{"compound": "hydrogenated amorphous silicon carbonitride (SiCN:H) with 39% H (modelled as Si36N22C28H54)", "system": "one CO molecule, at one cell's lowest site, centred 2.78 Å from the nearest atom of the undisturbed glass, closest contact C to H 2.69 Å, at rest", "method": "r2SCAN+rVV10", "remark": "the glass is a bond-switching model; for the intact gas, which may also react with the glass", "highest harmonic frequency from the guest-only partial Hessian [cm^-1]": 2180, "2nd highest harmonic frequency of the guest (host atoms fixed) [cm^-1]": 170, "3rd highest harmonic normal-mode frequency of the gas species with the glass network fixed [cm^-1]": 100, "4th largest harmonic wavenumber of the guest species with the host immobilized [cm^-1]": 100, "5th largest harmonic wavenumber of the guest species with the host immobilized [cm^-1]": 70}
{"compound": "glassy SiO2", "system": "one H2O molecule, TS geometry at one supercell's bottleneck, centred 1.96 Å from the nearest atom of the empty host, with a closest O–Si contact of 2.01 Å", "method": "r2SCAN+rVV10", "remark": "a learned potential made the glass; what the saddle joins is unconfirmed; the barrier is only a lower bound for its path", "7th largest harmonic wavenumber of the guest species with the host immobilized [cm^-1]": 300, "8th largest harmonic wavenumber of the guest species with the host immobilized [cm^-1]": 260}
{"compound": "a-SiOCN containing 11 at.% H (Si40O40N18C10H14 cell)", "system": "one HF molecule, most favorable site in one cell, center to nearest glass atom 2.15 Å before insertion, shortest contact after insertion 1.58 Å for H–O, no thermal motion", "method": "r2SCAN+rVV10", "remark": "the glass is a bond-switching model; for the intact gas, which may also react with the glass", "highest harmonic frequency from the guest-only partial Hessian [cm^-1]": 3320, "2nd highest harmonic frequency of the guest (host atoms fixed) [cm^-1]": 860, "3rd highest harmonic normal-mode frequency of the gas species with the glass network fixed [cm^-1]": 740, "4th largest harmonic wavenumber of the guest species with the host immobilized [cm^-1]": 220, "5th largest harmonic wavenumber of the guest species with the host immobilized [cm^-1]": 110, "6th largest harmonic wavenumber of the guest species with the host immobilized [cm^-1]": 70}
{"compound": "phosphosilicate glass (PSG) with P:Si = 1:8 (Si32P4O74 model)", "system": "one NO molecule, most favorable site in one cell, center to nearest glass atom 2.73 Å before insertion, shortest contact after insertion 2.63 Å for N–O, no thermal motion", "method": "r2SCAN+rVV10", "remark": "the glass is a bond-switching model; the search can miss sites where the gas takes an electron or reacts", "highest harmonic frequency from the guest-only partial Hessian [cm^-1]": 1980, "2nd highest harmonic frequency of the guest (host atoms fixed) [cm^-1]": 190, "3rd highest harmonic normal-mode frequency of the gas species with the glass network fixed [cm^-1]": 130, "4th largest harmonic wavenumber of the guest species with the host immobilized [cm^-1]": 120, "5th largest harmonic wavenumber of the guest species with the host immobilized [cm^-1]": 90, "6th largest harmonic wavenumber of the guest species with the host immobilized [cm^-1]": 60}
{"compound": "glassy Nb2O5", "system": "one H2 molecule, most favorable site in one cell, center to nearest glass atom 2.43 Å before insertion, shortest contact after insertion 2.16 Å for H–O, no thermal motion", "method": "r2SCAN+rVV10", "remark": "a learned potential made the glass", "highest harmonic frequency from the guest-only partial Hessian [cm^-1]": 4220, "2nd highest harmonic frequency of the guest (host atoms fixed) [cm^-1]": 710, "3rd highest harmonic normal-mode frequency of the gas species with the glass network fixed [cm^-1]": 470, "4th largest harmonic wavenumber of the guest species with the host immobilized [cm^-1]": 350, "5th largest harmonic wavenumber of the guest species with the host immobilized [cm^-1]": 280, "6th largest harmonic wavenumber of the guest species with the host immobilized [cm^-1]": 230}
{"compound": "hydrogenated amorphous silicon carbide (SiC:H) with 42% H (modelled as Si40C44H60)", "system": "one triplet O2 molecule, at one cell's lowest site, centred 2.92 Å from the nearest atom of the undisturbed glass, closest contact O to H 2.63 Å, at rest", "method": "r2SCAN+rVV10", "remark": "the glass is a bond-switching model; the search can miss sites where the gas takes an electron or reacts", "highest harmonic frequency from the guest-only partial Hessian [cm^-1]": 1610, "2nd highest harmonic frequency of the guest (host atoms fixed) [cm^-1]": 70, "3rd highest harmonic normal-mode frequency of the gas species with the glass network fixed [cm^-1]": 60, "4th largest harmonic wavenumber of the guest species with the host immobilized [cm^-1]": 50, "5th largest harmonic wavenumber of the guest species with the host immobilized [cm^-1]": 40, "6th largest harmonic wavenumber of the guest species with the host immobilized [cm^-1]": 30}
{"compound": "amorphous Si28B6P4O75 (BPSG, 3 B : 2 P : 14 Si)", "system": "one triplet O2 molecule, at one cell's bottleneck, in a ring of 9 Si, 2 B and 11 O atoms, centred 2.05 Å from the nearest atom of the undisturbed glass, closest contact O to B 2.48 Å, at the transition state", "method": "r2SCAN+rVV10", "remark": "the glass is a bond-switching model; the search can miss sites where the gas takes an electron or reacts", "highest harmonic frequency from the guest-only partial Hessian [cm^-1]": 1620, "2nd highest harmonic frequency of the guest (host atoms fixed) [cm^-1]": 280, "3rd highest harmonic normal-mode frequency of the gas species with the glass network fixed [cm^-1]": 220, "4th largest harmonic wavenumber of the guest species with the host immobilized [cm^-1]": 150, "5th largest harmonic wavenumber of the guest species with the host immobilized [cm^-1]": 130}
{"compound": "glassy HfSiO4", "system": "one Ne atom, diffusion-path bottleneck for a single cell, surrounding ring of 2 Hf, 4 Si and 6 O, nearest atom of the undisturbed glass 1.85 Å from the centre, closest gas–glass pair Ne–O at 2.29 Å, evaluated at the transition state", "method": "r2SCAN+rVV10", "remark": "a learned potential made the glass", "highest harmonic frequency from the guest-only partial Hessian [cm^-1]": 340, "2nd highest harmonic frequency of the guest (host atoms fixed) [cm^-1]": 160}
{"compound": "a-SiN:H with 20 at.% H (Si44N62H26 model)", "system": "one N2 molecule, at one cell's bottleneck, in a ring of 6 Si and 6 N atoms, centred 1.07 Å from the nearest atom of the undisturbed glass, closest contact N to H 2.14 Å, at the transition state", "method": "r2SCAN+rVV10", "remark": "the glass is a bond-switching model; for the intact gas, which may also react with the glass", "highest harmonic frequency from the guest-only partial Hessian [cm^-1]": 2350, "2nd highest harmonic frequency of the guest (host atoms fixed) [cm^-1]": 400, "3rd highest harmonic normal-mode frequency of the gas species with the glass network fixed [cm^-1]": 350, "4th largest harmonic wavenumber of the guest species with the host immobilized [cm^-1]": 260, "5th largest harmonic wavenumber of the guest species with the host immobilized [cm^-1]": 160}
{"compound": "porous OSG low-k dielectric (SiCOH) with Si:CH3 = 3:2 (represented by Si27C18O45H54)", "system": "one CH4 molecule, bottleneck of one cell, centre to nearest atom in the undisturbed glass: 3.16 Å, closest contact: H–H 2.90 Å, transition state", "method": "r2SCAN+rVV10", "remark": "the glass is a bond-switching model", "7th largest harmonic wavenumber of the guest species with the host immobilized [cm^-1]": 1320, "8th largest harmonic wavenumber of the guest species with the host immobilized [cm^-1]": 1310, "9th largest harmonic wavenumber of the guest species with the host immobilized [cm^-1]": 1310, "10th largest harmonic wavenumber of the guest species with the host immobilized [cm^-1]": 120}
{"compound": "fluorosilicate glass (SiOF) with 7% F (modelled as Si36F8O68)", "system": "one N2 molecule, at one cell's lowest site, centred 3.06 Å from the nearest atom of the undisturbed glass, closest contact N to F 3.04 Å, at rest", "method": "r2SCAN+rVV10", "remark": "the glass is a bond-switching model", "highest harmonic frequency from the guest-only partial Hessian [cm^-1]": 2500, "2nd highest harmonic frequency of the guest (host atoms fixed) [cm^-1]": 110, "3rd highest harmonic normal-mode frequency of the gas species with the glass network fixed [cm^-1]": 90, "4th largest harmonic wavenumber of the guest species with the host immobilized [cm^-1]": 80, "5th largest harmonic wavenumber of the guest species with the host immobilized [cm^-1]": 60, "6th largest harmonic wavenumber of the guest species with the host immobilized [cm^-1]": 40}
{"compound": "methylated silica glass (SiCOH) with three Si atoms per methyl group (simulation cell Si30C10O55H30)", "system": "one N2 molecule, TS geometry at one supercell's bottleneck, centred 1.83 Å from the nearest atom of the empty host, with a closest N–H contact of 2.46 Å", "method": "r2SCAN+rVV10", "remark": "the glass is a bond-switching model", "highest harmonic frequency from the guest-only partial Hessian [cm^-1]": 2500, "2nd highest harmonic frequency of the guest (host atoms fixed) [cm^-1]": 220, "3rd highest harmonic normal-mode frequency of the gas species with the glass network fixed [cm^-1]": 180, "4th largest harmonic wavenumber of the guest species with the host immobilized [cm^-1]": 150, "5th largest harmonic wavenumber of the guest species with the host immobilized [cm^-1]": 100}
{"compound": "amorphous organosilicate dielectric (SiCOH) with a CH2 bridge fraction of 0.25 (model composition Si32C16O48H32)", "system": "one triplet O2 molecule, most favorable site in one cell, center to nearest glass atom 3.05 Å before insertion, shortest contact after insertion 2.65 Å for O–H, no thermal motion", "method": "r2SCAN+rVV10", "remark": "the glass is a bond-switching model; the search can miss sites where the gas takes an electron or reacts", "highest harmonic frequency from the guest-only partial Hessian [cm^-1]": 1630, "2nd highest harmonic frequency of the guest (host atoms fixed) [cm^-1]": 90, "3rd highest harmonic normal-mode frequency of the gas species with the glass network fixed [cm^-1]": 70, "4th largest harmonic wavenumber of the guest species with the host immobilized [cm^-1]": 60, "5th largest harmonic wavenumber of the guest species with the host immobilized [cm^-1]": 50, "6th largest harmonic wavenumber of the guest species with the host immobilized [cm^-1]": 30}
{"compound": "low-k organosilicate glass (SiCOH) with a 1:1 CH3:Si ratio (Si22C22O33H66 supercell)", "system": "one HF molecule, TS geometry at one supercell's bottleneck, centred 1.32 Å from the nearest atom of the empty host, with a closest H–O contact of 1.54 Å", "method": "r2SCAN+rVV10", "remark": "the glass is a bond-switching model; a lower path may be missing", "highest harmonic frequency from the guest-only partial Hessian [cm^-1]": 3260, "2nd highest harmonic frequency of the guest (host atoms fixed) [cm^-1]": 880, "3rd highest harmonic normal-mode frequency of the gas species with the glass network fixed [cm^-1]": 750, "4th largest harmonic wavenumber of the guest species with the host immobilized [cm^-1]": 260, "5th largest harmonic wavenumber of the guest species with the host immobilized [cm^-1]": 180}
{"compound": "glassy Si4O5N2", "system": "one NO molecule, at one cell's bottleneck, in a ring of 8 Si, 3 N and 5 O atoms, centred 1.97 Å from the nearest atom of the undisturbed glass, closest contact O to O 2.41 Å, at the transition state", "method": "r2SCAN+rVV10", "remark": "a learned potential made the glass; the search can miss sites where the gas takes an electron or reacts", "highest harmonic frequency from the guest-only partial Hessian [cm^-1]": 1980, "2nd highest harmonic frequency of the guest (host atoms fixed) [cm^-1]": 300, "3rd highest harmonic normal-mode frequency of the gas species with the glass network fixed [cm^-1]": 230, "4th largest harmonic wavenumber of the guest species with the host immobilized [cm^-1]": 180, "5th largest harmonic wavenumber of the guest species with the host immobilized [cm^-1]": 110}
{"compound": "hydrogenated amorphous carbon (a-C:H) with 36% H (modelled as C96H54)", "system": "one CO2 molecule, at one cell's bottleneck, in a ring of 24 C atoms, centred 2.03 Å from the nearest atom of the undisturbed glass, closest contact O to H 1.91 Å, at the transition state", "method": "r2SCAN+rVV10", "remark": "the glass is a bond-switching model; for the intact gas, which may also react with the glass", "highest harmonic frequency from the guest-only partial Hessian [cm^-1]": 2410, "2nd highest harmonic frequency of the guest (host atoms fixed) [cm^-1]": 1350, "3rd highest harmonic normal-mode frequency of the gas species with the glass network fixed [cm^-1]": 610, "4th largest harmonic wavenumber of the guest species with the host immobilized [cm^-1]": 530, "5th largest harmonic wavenumber of the guest species with the host immobilized [cm^-1]": 350, "6th largest harmonic wavenumber of the guest species with the host immobilized [cm^-1]": 200}